DFT results

a-InGaZnO (In:Ga:Zn = 1:4:1), O atom (neighbours Ga at 1.80 Å (which has 4 O), Ga at 2.04 Å (5 O), In at 2.14 Å (6 O)), defect-free quenched configuration #1, spectral broadening 1 eV, measured ZnO peak used as the energy calibration standard
functional: r2SCAN with a full core hole
remark: such values missed their lab check; a learned potential made the glass
peak energy of the O K-edge absorption (5th of 5 peaks): 545.1 eV